Computed values

crystal  symmetry  system  theory  remark  result
α-cristobalite SiO2(101) with 4.9 single silanols per nm²  -  C atom (in C3H7O2V; bonded to H, O and 2 C) of the adsorbed product of the step O-VO(OiPr)2* + H → O-VO(OiPr)* + iPrOH (earlier: VO(OiPr)3 binds at O-H and loses OiPr as iPrOH), coverage 0.61 per nm²  HSE06 ΔSCF on r2SCAN+rVV10 geometries  not checked against measurements; the product may have lower forms  core-level C 1s binding-energy shift (relative to C bonded to H, O and 2 C in gaseous VO(OiPr)3) -0.45 eV
hydroxylated w-ZnO(0001) with a bridging OH coverage of 5.6 nm⁻²  -  surface Zn atom (bonded to 4 O; 1.3 Å below the adsorbate-free surface's top heavy atom; Zn-O 1.97 to 2.08 Å; one of 2 alike) beside reacted SiH4 (split into SiH3 (on O) and H (on Zn)), adsorbate coverage of 0.92 per nm²  r2SCAN ΔSCF on r2SCAN+rVV10 geometries  its lab check passed, but had no case like this; the slab has an unscreened polarization field; the slab's own field lowers the top's lines by roughly 0.2 eV against the substrate's; other products may be lower  core-level Zn 2p3/2 binding-energy shift (relative to the substrate's own line) 0.60 eV; initial-state part of the Zn 2p3/2 shift (relative to the substrate's own line) 0.36 eV
surface step MoO2I2* + Si* → MoO2I* + SiI* on the (111) face of molybdenum  -  -  harmonic transition-state theory on RPBE//rev-vdW-DF2  a bond is so stretched that an adsorbate may be little more than its pieces; no saddle, and the path may rise further; a reactant or product has no intact minimum  log10 of the forward rate constant in s⁻¹ (200 °C, per site at unit coverages) 0.9; log10 of the forward rate constant in s⁻¹ (300 °C, per site at unit coverages) 2.9; log10 of the forward rate constant in s⁻¹ (400 °C, per site at unit coverages) 4.3
baddeleyite-type HfO2  -  (C_O–Ti_Hf) defect complex, charge -1, spin 1/2, on the O site with 4 Hf at a mean 2.20 Å, about C1 symmetry, nucleus: O with 3 Hf at 2.11 to 2.18 Å and 1 Ti at 2.31 Å, 2.55 Å from the atom with the most spin  r2SCAN on HSE06 geometries  this charge is never the stable one; in a test radical the isotropic part was over 25% off the all-electron value  isotropic ¹⁷O hyperfine coupling a -30.3 MHz; axial ¹⁷O hyperfine coupling b (A∥ = a + 2b) -10.3 MHz
N vacancy close to the GaN(1-100)/Si3N4 interface  -  1.6 Å from the interface 2 plane, in GaN, coordinated to 4 Ga  HSE06  one site in one model; a metastable level; not converged with the cell's size; this method missed its lab check  vertical level above valence band of GaN (charge +3 to +2) 1.90 eV; relaxation energy after the vertical transition (charge +3 to +2) 1.04 eV; mass-weighted displacement ΔQ between the charge states (+3/+2) 4.3 amu^½ Å
alpha-Al2O3  R-3c  F on O's site next to Ge on Al's site, charge -1, spin 1/2, about C1 symmetry, nucleus: O with 3 Al at 1.77 to 1.87 Å, 2.72 Å from the atom with the most spin  r2SCAN on HSE06 geometries  this charge is never the stable one; in a test radical the isotropic part was over 25% off the all-electron value  isotropic ¹⁷O hyperfine coupling a -42.5 MHz; axial ¹⁷O hyperfine coupling b (A∥ = a + 2b) -5.41 MHz
H2O2-induced Ge–Ge bond oxidation in a GeH2(GeH3)-GeH3 cluster modeling elemental Ge under aqueous conditions  -  no additional explicit waters, 1 M etchant, concerted oxidation  LC-ωPBE-D3(BJ)/SMD//B3LYP-D4  this method missed its lab check  Gibbs energy of the reactant complex relative to the separated reactants (25 °C) 23.1 kJ/mol; Gibbs energy of the product complex relative to the separated reactants (25 °C) -331.0 kJ/mol
P-4m2 InAlP2 with 6.8×10²⁰ C atoms/cm³ occupying 6.25% of the In positions  -  ordered alloy, periodic array of neutral dopants, at the undoped r2SCAN lattice, site symmetry m  r2SCAN  not checked against measurements; another form is close in energy, and other methods may prefer it  mean nearest-neighbor distance of C 2.167 Å; shortest nearest-neighbor distance of C 1.877 Å; longest nearest-neighbor distance of C 3.024 Å; displacement of C from the lattice site 0.66 Å; magnetic moment per dopant 1 μB; mean nearest-neighbor distance of the replaced atom in the undoped host 2.538 Å
cubic ScN  Fm-3m  stretched along [111], otherwise unconstrained  r2SCAN  -  transverse strain (perpendicular to the load and to [1-10], at 1% tensile strain) -0.2 %; transverse strain (perpendicular to the load and to [1-10], at 2.5% tensile strain) -0.4 %; transverse strain (perpendicular to the load and to [1-10], at 5% tensile strain) -0.7 %; transverse strain (perpendicular to the load and to [1-10], at 7.5% tensile strain) -0.9 %
NH2/NH-terminated amorphous Si3N4 (4.3 NH2/nm², 4.3 NH/nm²)  -  band of the antisymmetric C-H stretch of CH3 bonded to N (the 3rd highest in wavenumber of 3 such; 3 modes per cell) at the reacting site after the step N-H* + Hf(NMe2)4 → N-Hf(NMe2)3* + HNMe2, cell area 1.2 nm²  rev-vdW-DF2  not checked against measurements; one small patch, and a learned potential made the glass; the product may have lower forms  infrared intensity (per cell, field normal to the surface) 35 km/mol
abstraction Ga(C2H5)3(g) + O(g) → Ga(CH3CH)(C2H5)2(g) + OH(g)  -  -  PBE0-D3(BJ)//ωB97X-D3(BJ)  the same calculation in ωB97M-V missed its lab check on activation energies; the saddle lies below the separated products  activation enthalpy at 298 K (from separated reactants, triplet path) -110.2 kJ/mol
clean (101)-oriented anatase-type TiO2 surface  -  Ta atom (bonded to 5 Cl, and to O of the surface) of intact adsorbed TaCl5, adsorbate coverage of 0.86 per nm²  PBEsol ΔSCF on r2SCAN+rVV10 geometries  not checked against measurements; less sure for a transition metal in a compound  core-level Ta 4f7/2 binding-energy shift (relative to Ta bonded to 5 Cl in gaseous TaCl5) -1.67 eV
first intermediate in the aqueous oxidation of the Si-Si bond of SiF3-SiH2F (a cluster model of silicon) by HO2⁻  -  3 further explicit waters, etchant at 1 mol/L, multistep oxidation; at this point: adduct  B3LYP-D4/C-PCM  -  Si-Si distance (bond to the leaving group) 2.334 Å; Si-O distance (new bond) 1.667 Å; angle between the new bond and the bond to the leaving group 122 degrees
the aqueous cleavage of the Si-C bond of Si(OH)3-CF3 (a cluster model of a low-k film, as made or after a plasma) by water  -  3 further explicit waters, in pure water, associative path  r2SCAN-D4/SMD//B3LYP-D4  this method missed its lab check  Gibbs energy of the reactant complex relative to the separated reactants (25 °C) -0.8 kJ/mol; Gibbs energy of the first transition state relative to the separated reactants (Si-O forms, 25 °C) 23.7 kJ/mol; Gibbs energy of the intermediate relative to the separated reactants (adduct, 25 °C) 17.8 kJ/mol; Gibbs energy of the second transition state relative to the separated reactants (Si-C breaks and 2 H transfers, 25 °C) 88.0 kJ/mol; Gibbs energy of the product complex relative to the separated reactants (25 °C) -106.1 kJ/mol
amorphous oxide with a metal composition of In:Ga:Zn = 1:1:4  -  O atom (neighbours Ga at 1.83 Å (which has 4 O), Zn at 1.93 Å (4 O), Zn at 1.94 Å (4 O)), pristine, quenched model 5  r2SCAN ΔSCF  not checked against measurements; a learned potential made the glass  core-level O 1s binding-energy shift (relative to its element's mean in the defect-free film) -0.16 eV
the first intermediate in the aqueous cleavage of the Si-O bond of SiF3-OSiH3 (a cluster model of SiO2) by F⁻  -  6 further explicit waters, etchant at 1 mol/L, associative path; at this point: adduct  ωB97M-V/SMD//B3LYP-D4  -  Si-O Wiberg bond order (bond to the leaving group) 0.68; intrinsic atomic orbital charge on the central Si 2.04 e; intrinsic atomic orbital charge on the leaving O -1.01 e
4H-SiC  -  (Be_Si–Sc_Si) defect complex, 4H polytype, charge 0, spin 1/2, on the quasi-cubic site of Si and the quasi-cubic site of Si, about C1 symmetry, nucleus: C with 4 Si at 1.88 to 1.89 Å, 2.88 Å from the atom with the most spin  r2SCAN on HSE06 geometries  -  net spin on the atom (in its Voronoi cell) 0.036 electrons
bimolecular gas-phase exchange RhHCl2 + BH3 → RhH2Cl + BH2Cl  -  -  CCSD(T)//ωB97X-D3(BJ)  not checked against measurements; a large T1 diagnostic  reaction enthalpy at 298 K -76.3 kJ/mol
bare Cu(100)  -  ordered monolayer of the alcohol C18H38O (R-OH → RO* + ½ H2, R = octadecyl), 3.94 molecules per nm², 1 per cell  rev-vdW-DF2  -  number of gauche bonds in the tails 0 per cell; mean number of bonds to the surface 2 per molecule; mean bond length from the molecule's O to the surface's Cu 1.97 Å
diamond cubic Si  Fd-3m  Au on Si's site next to interstitial Mn, charge -1, spin 5/2, about C3v symmetry, nucleus: Si with 4 Si at 2.32 to 2.36 Å, 4.82 Å from the atom with the most spin, mean of 3 alike  r2SCAN on HSE06 geometries  sensitive to the k-mesh  net spin on the atom (in its Voronoi cell) 0.044 electrons
the aqueous cleavage of the Zr-N bond of ZrF3-NHZr(OH)3 (a cluster model of the oxidised surface of a nitride of Zr) by H2O2 (keeping its O-O bond)  -  3 further explicit waters, etchant at 1 mol/L, a path on which the metal first binds the new group  r2SCAN-D4/SMD//B3LYP-D4  this method missed its lab check; the metal has fewer neighbors than in many solids, so may react far more easily than its film; the metal may hold too few waters; ωB97M-V's barriers on metals are below measured ones; forms with a further bridge, which can be much lower, were left out  Gibbs energy barrier at 25 °C (largest rise from the reactants or any minimum reached first) 57.8 kJ/mol; log10 of the Eyring rate per bond in s⁻¹ (25 °C, 1 mol/L of etchant) 2.7
hexagonal NbSi2  P6222  B interstitial migration, rate-limiting saddle for diffusion confined to the (001) plane, B bonded to 2 Si and 1 Nb, with host Si atoms pushed off their ideal sites  r2SCAN  rough, from a coarse k-mesh  relaxation volume 8.5 Å³
sphalerite (ZnS)  -  V_Zn defect, charge -2, atom: S with 3 Zn at 2.26 Å, 2.2 Å from the defect  r2SCAN  -  Bader charge of S (ground state) -0.89 e; change in the Bader charge of S (from the perfect crystal) 0.05 e
amorphous In-Zn-O with In:Zn = 1:3  -  O atom (bonded to 2 In and 2 Zn; 2.93 Å from the defect) at an O vacancy holding two H (charge 0; as two H on metals; the missing O was bonded to 1 In and 3 Zn; nearest metals In at 2.0 Å, Zn at 2.1 Å, Zn at 2.1 Å, Zn at 2.3 Å and In at 3.3 Å)  LAK on r2SCAN geometries  such values missed their lab check; a learned potential made the glass  quadrupole coupling C_Q of ¹⁷O -2.61 MHz
beta-Ga2O3  C2/m  Ca on Ga's site next to Sn on Ga's site, charge +1, spin 1/2, on the Ga site with 6 O at a mean 2.00 Å and the Ga site with 6 O at a mean 2.00 Å, about C1 symmetry, nucleus: Sn with 6 O at 2.02 to 2.10 Å, part of the defect, 5.03 Å from the atom with the most spin  PBEsol on HSE06 geometries  the isotropic part lacks core polarization  isotropic ¹¹⁹Sn hyperfine coupling a 5.18 MHz; axial ¹¹⁹Sn hyperfine coupling b (A∥ = a + 2b) -0.17 MHz
CoAl  Pm-3m  P trapped at a vacancy of Al  r2SCAN  not checked against measurements; run without spin, though r2SCAN would give the crystal moments; the small cell strains the interstitial, raising its energy  log10 of the vacancies per host atom needed to trap half of the P (100 °C) -114.3; log10 of the vacancies per host atom needed to trap half of the P (400 °C) -63.2; log10 of the vacancies per host atom needed to trap half of the P (800 °C) -39.5
gaseous LaCl2(py)  -  name: dichloro(pyridine)lanthanum  ωB97M-V//ωB97X-D3(BJ)  not checked against measurements  adiabatic electron affinity 1.88 eV
the reaction Rh(EtCp)(chd)* + O* → Rh(cyclo[CH2CHCHCHCHCH])(EtCp)* + OH* on Rh(100)  -  chd: 1,3-cyclohexadiene  harmonic transition-state theory on rev-vdW-DF2  this method missed its lab check on barriers  log10 of the forward rate constant in s⁻¹ (200 °C, per site at unit coverages) -2.1; log10 of the forward rate constant in s⁻¹ (300 °C, per site at unit coverages) 0.6; log10 of the forward rate constant in s⁻¹ (400 °C, per site at unit coverages) 2.4
GeSe (amorphous)  -  reaction Ge-Se + HCl → Ge-Cl + H-Se of one molecule with one Ge-Se bond, attack on the Ge of an GeSe2 unit at one 2.55 Å bond chosen for a low saddle point, leaving Se shared by 2 Ge with a bridging angle of 107°  transition-state theory on r2SCAN+rVV10  not checked against measurements; a learned potential made the glass; may be several orders of magnitude too high; the attacked bond doesn't fully break; no tunnelling or back reaction  log10 of the rate constant in s⁻¹ (once the molecule is beside the bond, 25 °C) 8.9; log10 of the rate per bond in s⁻¹ (in equilibrium with the gas at 1 bar, 25 °C) 0.5
orthorhombic TiSi2  Fddd  isolated [100] nanowire with a diameter of 2.03 nm, made, axes chosen so that a < b < c, 111-atom Ti37Si74 repeat unit, axial transport at 300 K  RPBE on rescaled r2SCAN geometries  not checked against measurements  ballistic conductance (Fermi level shifted by -0.2 eV) 22.7 G₀; ballistic conductance (Fermi level shifted by -0.1 eV) 21.5 G₀; ballistic conductance (Fermi level shifted by +0.1 eV) 20.3 G₀; ballistic conductance (Fermi level shifted by +0.2 eV) 18.8 G₀
free-standing SnO monolayer with Si at the Sn site  -  -  dielectric-dependent range-separated hybrid r2SCAN  an unsure charge correction; such values missed their lab check  transition level above valence band (+2/+1) 2.45 eV; transition level below conduction band (+2/+1) 3.17 eV; transition level relative to the vacuum level (+2/+1) -4.61 eV
rutile GeO2  P42/mnm  (As_Ge–Si_Ge) defect complex, charge +1, atom: Si with 6 O at 1.79 to 1.93 Å, part of the defect  HSE06 ΔSCF on r2SCAN geometries  such values missed their lab check; the frozen core may make Si's shifts 10 to 20% too large  core-level Si 2p binding-energy shift (relative to Si on Ge's site at charge 0) 0.33 eV